Simulation summary

[N12] P2SSe2 (R-3m) (remark: doubtful: it includes the strain energy of another functional's geometry): enthalpy of formation = 0.2 eV atom⁻¹